Computed values

Task: estimate the r²SCAN ΔSCF on r²SCAN+rVV10 geometries result for a surface Ir atom (bonded to 9 Ir, and to N of the adsorbate; 0.2 Å above the adsorbate-free surface's top heavy atom) beside reacted N2O (split into N2 (on Ir) and O (on Ir)) on bare Ir(111) (coverage 0.98 per nm²) (remark: other products may be lower).
Answer: core-level Ir 4f7/2 binding energy (from the Fermi level, calibrated to one measured line) 60.89 eV, core-level Ir 4f7/2 binding-energy shift (relative to the substrate's own line) 0.08 eV, initial-state part of the Ir 4f7/2 shift (relative to the substrate's own line) -0.11 eV and final-state (screening) part of the Ir 4f7/2 shift (relative to the substrate's own line) 0.19 eV